Computed values

r²SCAN+rVV10 gives the point defect $\mathrm{Pd_{Te}}$ (3-fold site) in rhombohedral GeAs$_{2}$Te$_{4}$ (R$\bar{3}$m, #166) (1 in every 16 substituted) a computed gap between filled and empty levels of 0.000 eV.

PBEsol gives the (11$\bar{2}$0) rhombohedral nickel monotelluride surface (R3m, #160) (film thickness 20.7 Å) a work function of 4.64 eV.

PET-OMat-S (machine-learned potential) gives ZrCuGeAs (P4/nmm) a formation energy of -0.60 eV/atom.

r²SCAN predicts that the (10-10) surface of YScPt (P-62m) (12.2 Å film) has a surface energy of 1.31 J/m2.

LAK gives tetragonal Rb$_{4}$OBr$_{2}$ (I4/mmm, #139) a computed smallest direct gap of 0.606 eV.

HSE12s gives the point defect $\mathrm{V_{Ge}}^{×}$ (12-fold site) in trigonal Hf$_{10}$Ge$_{7}$ (P$\bar{3}$1m, #162) (34 atoms/cell) a density of states within about 0.4 eV of the Fermi level of 0.524 states/eV per atom.

SCAN0 predicts that Ca substituting for Nb in fergusonite YNbO4 (C2/c) (1 in 8) has a computed widest gap near the Fermi level of 2.400 eV, a net spin moment of the cell of 3 μB and a largest spin moment on one atom of 0.705 μB. Measurements on undoped YNbO4 (C2/c) find an optical gap of 4.1 eV (absorbance spectrum).

r²SCAN predicts that monoclinic Cu$_{2}$Al$_{2}$S$_{2}$TeSe (Pm, #6) (remark: doubtful) has a mean electron effective mass of 0.23 m_e.

r²SCAN+rVV10 gives the point defect $\mathrm{V_{Bi}}^{×}$ in tetragonal Ba$_{4}$BiP (P4/mmm, #123) (24 atoms/cell) a density of states within about 0.4 eV of the Fermi level of 0.742 states/eV per atom.

BEEF-vdW gives a neutral Sr vacancy in SrPd2In (P63/mmc) (32-atom cell) a density of states within about 0.4 eV of the Fermi level of 0.442 states/eV per atom.

LDA gives the (001) monoclinic strontium tellurate surface (C2/c, #15) (film thickness 4.1 Å) (remark: doubtful: it includes the strain energy of another functional's geometry) a surface energy of 0.64 J/m2.

PBEsol predicts that the (010) monoclinic zinc tungsten oxide surface (P2$_{1}$/c, #14) (film thickness 9.3 Å) has a surface energy of 0.16 J/m2.

r²SCAN gives the (101) tetragonal BaPt$_{2}$Al$_{2}$ surface (I4/mmm, #139) (film thickness 8.0 Å) a work function of 4.05 eV.

SevenNet-l3i5 (machine-learned potential) predicts that rhombohedral Sc$_{8}$Al$_{3}$InSe$_{4}$ (R$\bar{3}$m, #166) has an elastic constant C44 of 50.51 GPa, a highest zone-centre vibration of the computed cell of 285.4 cm⁻¹, a Poisson's ratio (Hill average) of 0.322, a longitudinal speed of sound in a polycrystal of 5.261 km/s, a transverse speed of sound in a polycrystal of 2.694 km/s and an elastic Debye temperature of 322.6 K.

DD-RSH-CAM gives the point defect $\mathrm{Ge_{Si}}$ (site 1 of 3) in orthorhombic SnSi$_{7}$C$_{8}$ (Fmm2, #42) (1 in every 14 substituted) a computed widest gap near the Fermi level of 2.262 eV and a computed gap between filled and empty levels of 2.262 eV.

MACE-MPA-0 (machine-learned potential) predicts that the point defect $\mathrm{Fe_{Co}}$ in tetragonal CoPtPdCu (P4mm, #99) (1 in every 8 substituted) has a substitution energy of -0.42 eV.

r²SCAN gives the (100) monoclinic CsHgBrI$_{2}$ surface (P2$_{1}$/m, #11) (film thickness 7.8 Å) a computed smallest direct gap of 2.859 eV.

PBEsol+U predicts that cubic RbKNaCuF$_{6}$ (F$\bar{4}$3m, #216) has a mean electron effective mass of 2.09 m_e.

PBEsol predicts that monoclinic Ba$_{4}$SnGeO$_{8}$ (Pm, #6) has a mean electron effective mass of 0.45 m_e.

HSE06 gives a CaPtH4(100) slab (No. 71) (7.7 Å film) a computed band gap of 2.61 eV.

r²SCAN predicts that rhombohedral Ni$_{3}$AuBi$_{8}$ (R$\bar{3}$, #148) has a volume of 24.4 Å³/atom.

LDA gives monoclinic MnPtSeS$_{3}$ (Pm, #6) (remark: not the ground state) a net magnetic moment of 0.49 μB/atom.

BEEF-vdW predicts that the (100) tetragonal RhNiP surface (P4/nmm, #129) (film thickness 6.9 Å) has a work function of 5.06 eV.

PBEsol gives the (001) tetragonal Ba$_{2}$IrO$_{4}$ surface (I4/mmm, #139) (film thickness 13.2 Å) a density of states within about 0.2 eV of the Fermi level of 0.519 states/eV per atom.

PBEsol gives the (010) surface of Ga2NP (Cm) (3.5 Å film) an electron affinity of 3.31 eV.

LDA gives monoclinic Ge$_{2}$SnF$_{8}$ (C2/m, #12) a hole mass (harmonic mean over directions) of 1.907 m_e.

MACE-MPA-0 (machine-learned potential) gives orthorhombic Y$_{2}$FeNiGe$_{4}$ (Amm2, #38) a formation energy of -0.60 eV/atom.

r²SCAN gives the point defect $\mathrm{V_{N}}^{×}$ (site 7 of 8) in monoclinic SnGeSi$_{4}$N$_{8}$ (Pm, #6) (28 atoms/cell) a largest shift of a host atom of 0.177 Å.

BLYP gives the point defect $\mathrm{Nb_{Al}}^{×}$ (8-fold site) in tetragonal NbCo$_{2}$Al$_{3}$ (P4/mmm, #123) (24 atoms per supercell, pure elements as reference) (remark: doubtful: it includes the strain energy of another functional's geometry) a formation energy of 1.46 eV.

rMS-RPBEl gives Sr2Au4GaAl3 (P-4m2) a density of states within about 0.4 eV of the Fermi level of 0.445 states/eV per atom.

r²SCAN predicts that the (110) tetragonal TaWSi$_{4}$ surface (P4/mmm, #123) (film thickness 4.6 Å) has a work function of 4.43 eV.

r²SCAN gives the point defect $\mathrm{V_{Cu}}^{×}$ in hexagonal La$_{2}$PdCuGe$_{2}$ (P$\bar{6}$m2, #187) (24 atoms per supercell, pure elements as reference) a formation energy of 1.01 eV.